First-principles data

AgNaIBr [R3m] by rSCAN → mean electron effective mass 0.27 electron masses
InScN2 (indium scandium nitride) [P3m1], in the unit cell of YScN2 by r²SCAN+rVV10 → mean electron effective mass 0.56 electron masses
SnBr4 [P21/c], +1.5% shear strain between [010] and [001] by LDA → mean electron effective mass 0.52 electron masses
Pb2GeSiO8 [C2/m], in the unit cell of Sn2GeSiO8 by mBJ → mean electron effective mass 0.29 electron masses
HfTiSe4 [Pc] by LDA (remark: doubtful: the gap is so narrow that the bands may be inverted) → mean electron effective mass 1.76 electron masses
GeSiO4 [P-3m1] by BLYP → mean electron effective mass 0.52 electron masses
HfSn3Se6S2, sheet by PBEsol (remark: doubtful: the gap is so narrow that the bands may be inverted) → mean electron effective mass 0.37 electron masses
RbAgO (rubidium silver oxide) [I4/mmm], (001) in-plane biaxial strain of -1.5% by PBE → mean electron effective mass 0.55 electron masses
PbVO3 [P4mm], +1.5% biaxial strain in the (001) plane by PBEsol (remark: doubtful: the gap is so narrow that the bands may be inverted) → mean electron effective mass 3.40 electron masses
AgYOS [R3m] by PBEsol → mean electron effective mass 0.26 electron masses
Ga4TeSe3 [P3m1], under uniaxial strain of +1.5% in the [1-100] direction, other dimensions fixed by PBE+D4 (remark: doubtful: the gap is so narrow that the bands may be inverted) → mean electron effective mass 0.07 electron masses
CaCl2 (calcium chloride) [R-3m] by LDA → mean electron effective mass 0.89 electron masses